Computed values

DFT (LDA) predicts that VNbN$_{2}$ (space group P3m1) has a volume of 11.5 A^3/atom.